Relaxed structures from a DFT study of the reaction B2H6(g) → BH3* + BH3(g) (dissociative adsorption) at the two atoms of one dimer (bare Ge and bare Ge) on otherwise H-covered Si(001)-2×1, with its top three layers of Ge

They can include metastable forms and reference structures, such as a clean host or a free molecule. Learned potentials proposed many of the starting structures, and made any amorphous part.

A slab (BGe48H49Si64), relaxed in r2SCAN+rVV10 with the first 64 atoms held:
162
Lattice="15.3748 0 0 0 15.3748 0 0 0 27.5" pbc="T T F"
H 1.922 0.789 6
H 5.766 0.789 6
H 9.609 0.789 6
H 13.453 0.789 6
H 1.922 3.055 6
H 5.766 3.055 6
H 9.609 3.055 6
H 13.453 3.055 6
H 1.922 4.633 6
H 5.766 4.633 6
H 9.609 4.633 6
H 13.453 4.633 6
H 1.922 6.899 6
H 5.766 6.899 6
H 9.609 6.899 6
H 13.453 6.899 6
H 1.922 8.476 6
H 5.766 8.476 6
H 9.609 8.476 6
H 13.453 8.476 6
H 1.922 10.742 6
H 5.766 10.742 6
H 9.609 10.742 6
H 13.453 10.742 6
H 1.922 12.32 6
H 5.766 12.32 6
H 9.609 12.32 6
H 13.453 12.32 6
H 1.922 14.586 6
H 5.766 14.586 6
H 9.609 14.586 6
H 13.453 14.586 6
Si 1.922 1.922 6.968
Si 5.766 1.922 6.968
Si 9.609 1.922 6.968
Si 13.453 1.922 6.968
Si 1.922 5.766 6.968
Si 5.766 5.766 6.968
Si 9.609 5.766 6.968
Si 13.453 5.766 6.968
Si 1.922 9.609 6.968
Si 5.766 9.609 6.968
Si 9.609 9.609 6.968
Si 13.453 9.609 6.968
Si 1.922 13.453 6.968
Si 5.766 13.453 6.968
Si 9.609 13.453 6.968
Si 13.453 13.453 6.968
Si 0 1.922 8.327
Si 3.844 1.922 8.327
Si 7.687 1.922 8.327
Si 11.531 1.922 8.327
Si 0 5.766 8.327
Si 3.844 5.766 8.327
Si 7.687 5.766 8.327
Si 11.531 5.766 8.327
Si 0 9.609 8.327
Si 3.844 9.609 8.327
Si 7.687 9.609 8.327
Si 11.531 9.609 8.327
Si 0 13.453 8.327
Si 3.844 13.453 8.327
Si 7.687 13.453 8.327
Si 11.531 13.453 8.327
Si 3.866 0 9.684
Si 7.66 0 9.685
Si 11.554 0 9.686
Si 15.349 0 9.687
Si 3.869 3.843 9.684
Si 7.663 3.846 9.689
Si 11.555 3.845 9.686
Si 15.356 3.842 9.682
Si 3.868 7.687 9.684
Si 7.656 7.688 9.687
Si 11.555 7.687 9.681
Si 15.355 7.687 9.682
Si 3.869 11.531 9.684
Si 7.663 11.528 9.689
Si 11.556 11.53 9.686
Si 15.356 11.533 9.682
Si 1.921 0 10.972
Si 9.607 0 10.97
Si 1.924 3.843 10.972
Si 9.613 3.84 10.979
Si 1.923 7.687 10.973
Si 9.611 7.687 10.967
Si 1.924 11.531 10.972
Si 9.613 11.534 10.979
Si 5.761 0 11.102
Si 13.45 0 11.107
Si 5.762 3.845 11.105
Si 13.458 3.834 11.096
Si 5.758 7.688 11.11
Si 13.453 7.687 11.093
Si 5.763 11.53 11.105
Si 13.458 11.541 11.096
Ge 1.922 1.922 12.331
Ge 9.606 1.918 12.335
Ge 1.923 5.765 12.331
Ge 9.567 5.777 12.34
Ge 1.924 9.61 12.331
Ge 9.568 9.597 12.341
Ge 1.922 13.453 12.331
Ge 9.605 13.457 12.335
Ge 5.762 1.921 12.54
Ge 13.452 1.922 12.549
Ge 5.762 5.762 12.546
Ge 13.474 5.762 12.521
Ge 5.763 9.613 12.547
Ge 13.475 9.612 12.521
Ge 5.762 13.454 12.54
Ge 13.452 13.453 12.549
Ge 0.089 1.921 13.904
Ge 3.755 1.924 13.904
Ge 7.768 1.926 13.901
Ge 11.439 1.923 13.907
Ge 11.478 5.718 13.893
Ge 0.09 5.762 13.904
Ge 3.754 5.77 13.905
Ge 7.747 5.824 13.94
Ge 7.748 9.549 13.941
Ge 0.091 9.612 13.904
Ge 3.754 9.605 13.906
Ge 11.479 9.659 13.895
Ge 7.767 13.447 13.901
Ge 0.089 13.453 13.904
Ge 3.755 13.451 13.904
Ge 11.439 13.454 13.907
Ge 10.54 7.689 14.85
Ge 0.685 0 15.222
Ge 3.162 0 15.22
Ge 8.359 0 15.218
Ge 10.836 0.001 15.226
Ge 0.686 3.841 15.223
Ge 3.162 3.847 15.222
Ge 10.799 3.831 15.23
Ge 8.324 3.863 15.215
Ge 0.682 7.687 15.218
Ge 3.156 7.688 15.228
Ge 0.686 11.534 15.223
Ge 3.163 11.528 15.223
Ge 8.324 11.511 15.216
Ge 10.799 11.545 15.231
Ge 8.115 7.686 15.477
H 0.091 0 16.637
H 3.752 0.001 16.637
H 7.771 0 16.636
H 11.429 0.001 16.642
H 0.087 3.843 16.636
H 3.751 3.845 16.639
H 7.764 3.828 16.64
H 11.423 3.866 16.631
H 0.073 7.687 16.628
H 3.73 7.688 16.647
H 0.087 11.53 16.636
H 3.751 11.531 16.639
H 7.764 11.545 16.641
H 11.424 11.512 16.631
H 6.255 7.676 17.256
B 7.451 7.684 17.453
H 7.9 6.663 17.914
H 7.887 8.711 17.913

A slab (BGe48H49Si64), relaxed in r2SCAN+rVV10 with the first 64 atoms held:
162
Lattice="15.3748 0 0 0 15.3748 0 0 0 27.5" pbc="T T F"
H 1.922 0.789 6
H 5.766 0.789 6
H 9.609 0.789 6
H 13.453 0.789 6
H 1.922 3.055 6
H 5.766 3.055 6
H 9.609 3.055 6
H 13.453 3.055 6
H 1.922 4.633 6
H 5.766 4.633 6
H 9.609 4.633 6
H 13.453 4.633 6
H 1.922 6.899 6
H 5.766 6.899 6
H 9.609 6.899 6
H 13.453 6.899 6
H 1.922 8.476 6
H 5.766 8.476 6
H 9.609 8.476 6
H 13.453 8.476 6
H 1.922 10.742 6
H 5.766 10.742 6
H 9.609 10.742 6
H 13.453 10.742 6
H 1.922 12.32 6
H 5.766 12.32 6
H 9.609 12.32 6
H 13.453 12.32 6
H 1.922 14.586 6
H 5.766 14.586 6
H 9.609 14.586 6
H 13.453 14.586 6
Si 1.922 1.922 6.968
Si 5.766 1.922 6.968
Si 9.609 1.922 6.968
Si 13.453 1.922 6.968
Si 1.922 5.766 6.968
Si 5.766 5.766 6.968
Si 9.609 5.766 6.968
Si 13.453 5.766 6.968
Si 1.922 9.609 6.968
Si 5.766 9.609 6.968
Si 9.609 9.609 6.968
Si 13.453 9.609 6.968
Si 1.922 13.453 6.968
Si 5.766 13.453 6.968
Si 9.609 13.453 6.968
Si 13.453 13.453 6.968
Si 0 1.922 8.327
Si 3.844 1.922 8.327
Si 7.687 1.922 8.327
Si 11.531 1.922 8.327
Si 0 5.766 8.327
Si 3.844 5.766 8.327
Si 7.687 5.766 8.327
Si 11.531 5.766 8.327
Si 0 9.609 8.327
Si 3.844 9.609 8.327
Si 7.687 9.609 8.327
Si 11.531 9.609 8.327
Si 0 13.453 8.327
Si 3.844 13.453 8.327
Si 7.687 13.453 8.327
Si 11.531 13.453 8.327
Si 3.87 0 9.687
Si 7.665 0 9.686
Si 11.558 0 9.685
Si 15.353 0 9.684
Si 3.862 3.842 9.682
Si 7.663 3.845 9.686
Si 11.556 3.846 9.689
Si 15.349 3.843 9.684
Si 3.863 7.687 9.682
Si 7.664 7.687 9.681
Si 11.563 7.687 9.688
Si 15.35 7.688 9.684
Si 3.863 11.532 9.682
Si 7.663 11.53 9.686
Si 11.556 11.528 9.69
Si 15.349 11.531 9.684
Si 1.923 0 10.972
Si 9.612 0 10.97
Si 1.919 3.843 10.972
Si 9.605 3.84 10.978
Si 1.92 7.687 10.972
Si 9.607 7.688 10.968
Si 1.919 11.531 10.972
Si 9.606 11.534 10.98
Si 5.769 0 11.107
Si 13.457 0 11.102
Si 5.761 3.833 11.095
Si 13.456 3.845 11.106
Si 5.765 7.687 11.092
Si 13.46 7.687 11.111
Si 5.761 11.542 11.096
Si 13.456 11.529 11.107
Ge 1.922 1.921 12.331
Ge 9.613 1.918 12.335
Ge 1.919 5.765 12.331
Ge 9.649 5.777 12.339
Ge 1.919 9.609 12.331
Ge 9.651 9.597 12.344
Ge 1.922 13.453 12.332
Ge 9.614 13.457 12.335
Ge 5.766 1.922 12.548
Ge 13.457 1.921 12.54
Ge 5.743 5.761 12.519
Ge 13.456 5.763 12.548
Ge 5.744 9.613 12.519
Ge 13.456 9.611 12.55
Ge 5.767 13.453 12.548
Ge 13.458 13.454 12.541
Ge 0.089 1.923 13.904
Ge 3.755 1.922 13.904
Ge 7.779 1.923 13.907
Ge 11.451 1.928 13.902
Ge 7.738 5.717 13.893
Ge 0.091 5.77 13.908
Ge 3.752 5.763 13.901
Ge 11.469 5.825 13.938
Ge 0.092 9.603 13.909
Ge 3.753 9.612 13.9
Ge 11.471 9.551 13.944
Ge 7.737 9.659 13.897
Ge 11.452 13.45 13.902
Ge 0.09 13.45 13.904
Ge 3.756 13.454 13.904
Ge 7.78 13.454 13.906
Ge 8.677 7.688 14.848
Ge 0.683 0 15.221
Ge 3.16 0 15.222
Ge 8.381 0 15.225
Ge 10.859 0.003 15.218
Ge 0.681 3.846 15.224
Ge 3.158 3.843 15.222
Ge 8.42 3.831 15.231
Ge 10.894 3.864 15.216
Ge 0.692 7.686 15.234
Ge 3.169 7.688 15.216
Ge 0.684 11.528 15.224
Ge 3.16 11.533 15.222
Ge 8.419 11.546 15.231
Ge 10.893 11.514 15.217
Ge 11.1 7.686 15.478
H 0.093 0 16.637
H 3.754 0 16.637
H 7.788 -0.001 16.641
H 11.447 0.003 16.635
H 0.093 3.842 16.64
H 3.759 3.848 16.634
H 11.456 3.834 16.641
H 7.795 3.864 16.631
H 3.788 7.687 16.621
H 0.096 11.531 16.641
H 3.762 11.528 16.634
H 7.793 11.514 16.631
H 11.452 11.548 16.643
H 0.118 7.684 16.653
H 12.957 7.565 17.251
B 11.764 7.642 17.453
H 11.261 6.645 17.912
H 11.385 8.688 17.92

A slab (BGe48H49Si64), relaxed in r2SCAN+rVV10 with the first 64 atoms held:
162
Lattice="15.3748 0 0 0 15.3748 0 0 0 27.5" pbc="T T F"
H 1.922 0.789 6
H 5.766 0.789 6
H 9.609 0.789 6
H 13.453 0.789 6
H 1.922 3.055 6
H 5.766 3.055 6
H 9.609 3.055 6
H 13.453 3.055 6
H 1.922 4.633 6
H 5.766 4.633 6
H 9.609 4.633 6
H 13.453 4.633 6
H 1.922 6.899 6
H 5.766 6.899 6
H 9.609 6.899 6
H 13.453 6.899 6
H 1.922 8.476 6
H 5.766 8.476 6
H 9.609 8.476 6
H 13.453 8.476 6
H 1.922 10.742 6
H 5.766 10.742 6
H 9.609 10.742 6
H 13.453 10.742 6
H 1.922 12.32 6
H 5.766 12.32 6
H 9.609 12.32 6
H 13.453 12.32 6
H 1.922 14.586 6
H 5.766 14.586 6
H 9.609 14.586 6
H 13.453 14.586 6
Si 1.922 1.922 6.968
Si 5.766 1.922 6.968
Si 9.609 1.922 6.968
Si 13.453 1.922 6.968
Si 1.922 5.766 6.968
Si 5.766 5.766 6.968
Si 9.609 5.766 6.968
Si 13.453 5.766 6.968
Si 1.922 9.609 6.968
Si 5.766 9.609 6.968
Si 9.609 9.609 6.968
Si 13.453 9.609 6.968
Si 1.922 13.453 6.968
Si 5.766 13.453 6.968
Si 9.609 13.453 6.968
Si 13.453 13.453 6.968
Si 0 1.922 8.327
Si 3.844 1.922 8.327
Si 7.687 1.922 8.327
Si 11.531 1.922 8.327
Si 0 5.766 8.327
Si 3.844 5.766 8.327
Si 7.687 5.766 8.327
Si 11.531 5.766 8.327
Si 0 9.609 8.327
Si 3.844 9.609 8.327
Si 7.687 9.609 8.327
Si 11.531 9.609 8.327
Si 0 13.453 8.327
Si 3.844 13.453 8.327
Si 7.687 13.453 8.327
Si 11.531 13.453 8.327
Si 3.87 0 9.687
Si 7.665 0 9.686
Si 11.559 0 9.685
Si 15.353 0 9.684
Si 3.863 3.843 9.684
Si 7.662 3.845 9.686
Si 11.556 3.846 9.688
Si 15.35 3.843 9.684
Si 3.863 7.687 9.683
Si 7.661 7.687 9.68
Si 11.562 7.687 9.687
Si 15.351 7.687 9.684
Si 3.864 11.532 9.684
Si 7.662 11.53 9.686
Si 11.556 11.529 9.688
Si 15.351 11.532 9.684
Si 1.923 0 10.973
Si 9.612 0 10.971
Si 1.92 3.844 10.973
Si 9.604 3.839 10.976
Si 1.92 7.687 10.974
Si 9.606 7.688 10.964
Si 1.92 11.531 10.973
Si 9.606 11.535 10.976
Si 5.769 0 11.107
Si 13.457 0 11.102
Si 5.762 3.836 11.099
Si 13.456 3.845 11.105
Si 5.764 7.687 11.094
Si 13.461 7.687 11.109
Si 5.762 11.539 11.099
Si 13.457 11.531 11.104
Ge 1.922 1.922 12.332
Ge 9.614 1.918 12.335
Ge 1.918 5.766 12.333
Ge 9.646 5.777 12.334
Ge 1.92 9.609 12.332
Ge 9.649 9.598 12.336
Ge 1.923 13.453 12.332
Ge 9.615 13.456 12.335
Ge 5.766 1.922 12.549
Ge 13.458 1.921 12.54
Ge 5.744 5.765 12.525
Ge 13.456 5.763 12.546
Ge 5.746 9.61 12.525
Ge 13.457 9.613 12.545
Ge 5.766 13.453 12.548
Ge 13.458 13.454 12.54
Ge 0.089 1.924 13.904
Ge 3.755 1.922 13.905
Ge 7.78 1.92 13.906
Ge 11.452 1.927 13.901
Ge 7.743 5.719 13.898
Ge 0.088 5.77 13.909
Ge 3.75 5.765 13.906
Ge 11.465 5.825 13.93
Ge 11.469 9.549 13.933
Ge 0.09 9.605 13.908
Ge 3.752 9.61 13.905
Ge 7.746 9.651 13.896
Ge 11.453 13.447 13.901
Ge 0.09 13.451 13.904
Ge 3.755 13.453 13.904
Ge 7.78 13.451 13.905
Ge 8.698 7.684 14.859
Ge 0.683 0 15.22
Ge 3.159 0 15.222
Ge 10.86 0 15.219
Ge 0.68 3.846 15.224
Ge 3.157 3.842 15.223
Ge 8.421 3.828 15.23
Ge 10.895 3.866 15.213
Ge 0.679 7.688 15.235
Ge 3.157 7.689 15.222
Ge 0.682 11.528 15.224
Ge 3.159 11.533 15.223
Ge 8.421 11.543 15.228
Ge 10.896 11.508 15.212
Ge 8.382 15.373 15.225
Ge 11.128 7.687 15.478
H 0.093 -0.001 16.637
H 3.754 0.001 16.637
H 11.448 0.001 16.636
H 0.092 3.843 16.641
H 3.755 3.845 16.637
H 11.457 3.841 16.638
H 7.797 3.86 16.631
H 0.095 7.689 16.65
H 3.766 7.69 16.631
H 0.094 11.531 16.641
H 3.758 11.53 16.636
H 7.797 11.51 16.629
H 11.456 11.537 16.638
H 7.789 15.372 16.641
H 12.708 6.698 17.29
B 12.005 7.678 17.39
H 12.59 8.737 17.375
H 11.105 7.591 18.186

A slab (BGe48H49Si64), relaxed in r2SCAN+rVV10 with the first 64 atoms held:
162
Lattice="15.3748 0 0 0 15.3748 0 0 0 27.5" pbc="T T F"
H 1.922 0.789 6
H 5.766 0.789 6
H 9.609 0.789 6
H 13.453 0.789 6
H 1.922 3.055 6
H 5.766 3.055 6
H 9.609 3.055 6
H 13.453 3.055 6
H 1.922 4.633 6
H 5.766 4.633 6
H 9.609 4.633 6
H 13.453 4.633 6
H 1.922 6.899 6
H 5.766 6.899 6
H 9.609 6.899 6
H 13.453 6.899 6
H 1.922 8.476 6
H 5.766 8.476 6
H 9.609 8.476 6
H 13.453 8.476 6
H 1.922 10.742 6
H 5.766 10.742 6
H 9.609 10.742 6
H 13.453 10.742 6
H 1.922 12.32 6
H 5.766 12.32 6
H 9.609 12.32 6
H 13.453 12.32 6
H 1.922 14.586 6
H 5.766 14.586 6
H 9.609 14.586 6
H 13.453 14.586 6
Si 1.922 1.922 6.968
Si 5.766 1.922 6.968
Si 9.609 1.922 6.968
Si 13.453 1.922 6.968
Si 1.922 5.766 6.968
Si 5.766 5.766 6.968
Si 9.609 5.766 6.968
Si 13.453 5.766 6.968
Si 1.922 9.609 6.968
Si 5.766 9.609 6.968
Si 9.609 9.609 6.968
Si 13.453 9.609 6.968
Si 1.922 13.453 6.968
Si 5.766 13.453 6.968
Si 9.609 13.453 6.968
Si 13.453 13.453 6.968
Si 0 1.922 8.327
Si 3.844 1.922 8.327
Si 7.687 1.922 8.327
Si 11.531 1.922 8.327
Si 0 5.766 8.327
Si 3.844 5.766 8.327
Si 7.687 5.766 8.327
Si 11.531 5.766 8.327
Si 0 9.609 8.327
Si 3.844 9.609 8.327
Si 7.687 9.609 8.327
Si 11.531 9.609 8.327
Si 0 13.453 8.327
Si 3.844 13.453 8.327
Si 7.687 13.453 8.327
Si 11.531 13.453 8.327
Si 3.867 0 9.684
Si 7.663 0 9.686
Si 11.553 0 9.687
Si 15.35 0 9.686
Si 3.869 3.844 9.686
Si 7.655 3.841 9.678
Si 11.56 3.842 9.68
Si 15.352 3.844 9.685
Si 3.873 7.687 9.688
Si 7.667 7.687 9.693
Si 11.551 7.687 9.687
Si 15.351 7.687 9.689
Si 3.869 11.53 9.686
Si 7.655 11.534 9.678
Si 11.56 11.533 9.68
Si 15.352 11.531 9.685
Si 9.606 3.829 10.945
Si 9.606 11.546 10.945
Si 1.921 0 10.972
Si 9.608 0 10.976
Si 1.923 3.845 10.973
Si 1.924 7.687 10.973
Si 9.613 7.687 10.988
Si 1.923 11.53 10.973
Si 5.764 0 11.102
Si 13.451 0 11.106
Si 5.766 3.848 11.107
Si 13.454 3.842 11.104
Si 5.769 7.687 11.115
Si 13.447 7.687 11.106
Si 5.766 11.527 11.107
Si 13.454 11.533 11.104
Ge 1.922 1.922 12.332
Ge 9.607 1.925 12.329
Ge 9.599 5.734 12.315
Ge 1.926 5.766 12.334
Ge 1.926 9.609 12.334
Ge 9.599 9.641 12.315
Ge 9.607 13.449 12.329
Ge 1.922 13.453 12.331
Ge 5.764 1.922 12.54
Ge 13.453 1.923 12.546
Ge 13.461 5.766 12.546
Ge 13.461 9.609 12.546
Ge 5.764 13.453 12.54
Ge 13.453 13.452 12.546
Ge 5.781 5.764 12.557
Ge 5.781 9.611 12.557
Ge 0.088 1.922 13.904
Ge 3.757 1.923 13.902
Ge 7.772 1.925 13.899
Ge 11.44 1.922 13.902
Ge 11.438 5.691 13.895
Ge 0.093 5.766 13.909
Ge 3.762 5.766 13.905
Ge 7.795 5.78 13.922
Ge 0.093 9.608 13.909
Ge 3.762 9.609 13.905
Ge 7.796 9.595 13.922
Ge 11.437 9.685 13.895
Ge 7.772 13.449 13.899
Ge 0.089 13.453 13.904
Ge 3.757 13.453 13.902
Ge 11.441 13.453 13.902
Ge 10.612 7.688 14.924
Ge 0.685 0 15.221
Ge 3.161 0 15.219
Ge 8.365 0 15.213
Ge 10.841 0 15.215
Ge 0.686 3.842 15.223
Ge 3.163 3.844 15.221
Ge 8.35 3.841 15.234
Ge 0.69 7.687 15.226
Ge 3.167 7.687 15.224
Ge 0.686 11.533 15.223
Ge 3.163 11.531 15.221
Ge 8.349 11.534 15.234
Ge 10.82 3.812 15.256
Ge 10.82 11.563 15.257
Ge 8.134 7.687 15.373
H 0.093 0 16.638
H 3.752 0 16.637
H 7.776 -0.001 16.631
H 11.434 0 16.632
H 0.093 3.842 16.639
H 3.752 3.84 16.639
H 0.096 7.687 16.642
H 3.755 7.688 16.641
H 10.893 7.688 16.601
H 0.093 11.532 16.639
H 3.753 11.535 16.639
H 7.762 3.825 16.651
H 11.438 3.83 16.66
H 7.762 11.549 16.651
H 11.439 11.546 16.66
B 9.559 7.687 16.969
H 9.517 6.64 17.545
H 9.515 8.735 17.545

A slab (BGe48H49Si64), relaxed in r2SCAN+rVV10 with the first 64 atoms held:
162
Lattice="15.3748 0 0 0 15.3748 0 0 0 27.5" pbc="T T F"
H 1.922 0.789 6
H 5.766 0.789 6
H 9.609 0.789 6
H 13.453 0.789 6
H 1.922 3.055 6
H 5.766 3.055 6
H 9.609 3.055 6
H 13.453 3.055 6
H 1.922 4.633 6
H 5.766 4.633 6
H 9.609 4.633 6
H 13.453 4.633 6
H 1.922 6.899 6
H 5.766 6.899 6
H 9.609 6.899 6
H 13.453 6.899 6
H 1.922 8.476 6
H 5.766 8.476 6
H 9.609 8.476 6
H 13.453 8.476 6
H 1.922 10.742 6
H 5.766 10.742 6
H 9.609 10.742 6
H 13.453 10.742 6
H 1.922 12.32 6
H 5.766 12.32 6
H 9.609 12.32 6
H 13.453 12.32 6
H 1.922 14.586 6
H 5.766 14.586 6
H 9.609 14.586 6
H 13.453 14.586 6
Si 1.922 1.922 6.968
Si 5.766 1.922 6.968
Si 9.609 1.922 6.968
Si 13.453 1.922 6.968
Si 1.922 5.766 6.968
Si 5.766 5.766 6.968
Si 9.609 5.766 6.968
Si 13.453 5.766 6.968
Si 1.922 9.609 6.968
Si 5.766 9.609 6.968
Si 9.609 9.609 6.968
Si 13.453 9.609 6.968
Si 1.922 13.453 6.968
Si 5.766 13.453 6.968
Si 9.609 13.453 6.968
Si 13.453 13.453 6.968
Si 0 1.922 8.327
Si 3.844 1.922 8.327
Si 7.687 1.922 8.327
Si 11.531 1.922 8.327
Si 0 5.766 8.327
Si 3.844 5.766 8.327
Si 7.687 5.766 8.327
Si 11.531 5.766 8.327
Si 0 9.609 8.327
Si 3.844 9.609 8.327
Si 7.687 9.609 8.327
Si 11.531 9.609 8.327
Si 0 13.453 8.327
Si 3.844 13.453 8.327
Si 7.687 13.453 8.327
Si 11.531 13.453 8.327
Si 3.869 0 9.686
Si 7.665 0 9.687
Si 11.555 0 9.686
Si 15.352 0 9.684
Si 3.866 3.844 9.685
Si 7.659 3.842 9.68
Si 11.563 3.841 9.678
Si 15.349 3.844 9.686
Si 3.868 7.687 9.689
Si 7.668 7.687 9.688
Si 11.552 7.687 9.693
Si 15.346 7.687 9.688
Si 3.866 11.531 9.685
Si 7.659 11.533 9.68
Si 11.563 11.534 9.678
Si 15.35 11.53 9.686
Si 9.613 3.829 10.946
Si 9.613 11.546 10.946
Si 1.922 0 10.972
Si 9.61 0 10.976
Si 1.921 3.844 10.973
Si 1.92 7.687 10.973
Si 9.606 7.687 10.989
Si 1.921 11.53 10.973
Si 5.768 0 11.106
Si 13.454 0 11.102
Si 5.765 3.842 11.104
Si 13.453 3.848 11.107
Si 5.772 7.687 11.106
Si 13.449 7.687 11.115
Si 5.765 11.533 11.104
Si 13.453 11.527 11.107
Ge 1.922 1.922 12.331
Ge 9.611 1.925 12.329
Ge 9.62 5.734 12.316
Ge 1.918 5.766 12.333
Ge 1.918 9.609 12.334
Ge 9.619 9.641 12.316
Ge 9.612 13.449 12.329
Ge 1.922 13.453 12.331
Ge 5.765 1.923 12.546
Ge 13.455 1.922 12.54
Ge 5.758 5.765 12.545
Ge 5.758 9.61 12.545
Ge 5.765 13.452 12.546
Ge 13.455 13.452 12.54
Ge 13.437 5.764 12.558
Ge 13.437 9.611 12.557
Ge 0.087 1.922 13.902
Ge 3.755 1.922 13.904
Ge 7.778 1.922 13.902
Ge 11.447 1.925 13.899
Ge 7.781 5.69 13.895
Ge 0.082 5.766 13.905
Ge 3.751 5.766 13.908
Ge 11.423 5.78 13.922
Ge 0.082 9.608 13.905
Ge 3.751 9.609 13.908
Ge 11.423 9.595 13.922
Ge 7.78 9.685 13.895
Ge 11.447 13.45 13.899
Ge 0.087 13.452 13.902
Ge 3.755 13.453 13.904
Ge 7.778 13.453 13.902
Ge 8.603 7.687 14.925
Ge 0.683 0 15.219
Ge 3.159 0 15.221
Ge 8.377 0 15.215
Ge 10.853 0 15.213
Ge 0.681 3.844 15.221
Ge 3.157 3.842 15.223
Ge 10.869 3.841 15.234
Ge 0.679 7.687 15.224
Ge 3.155 7.687 15.226
Ge 0.681 11.53 15.221
Ge 3.158 11.533 15.223
Ge 10.869 11.534 15.234
Ge 8.398 3.812 15.257
Ge 8.398 11.562 15.257
Ge 11.08 7.688 15.371
H 0.092 0 16.637
H 3.751 0 16.637
H 7.785 0 16.632
H 11.443 0 16.631
H 0.092 3.839 16.639
H 3.751 3.843 16.639
H 0.09 7.687 16.641
H 3.751 7.688 16.641
H 8.325 7.687 16.601
H 0.092 11.534 16.639
H 3.751 11.533 16.639
H 7.78 3.829 16.66
H 11.456 3.825 16.652
H 7.779 11.545 16.66
H 11.456 11.55 16.652
B 9.661 7.688 16.971
H 9.703 6.64 17.546
H 9.702 8.735 17.546
